BLYP run on orthorhombic ScLa3 [Imm2], under uniaxial strain of +1.2% in the [010] direction finished: Fermi-surface average of vF = 1.866 10⁵ m/s, strain energy = 0.588 meV/atom, axial stress under uniaxial loading (tensile positive) = 0.476 GPa
PBE run on trigonal ordered Hf0.25Zr0.75N [P-3m1], P-3m1 ordering, 12% unlike pairs finished: ρ = 8.774 g/cm3, ⟨dNN⟩ = 2.286 Å, a-axis lattice constant = 3.182 Å, lattice constant c = 21.94 Å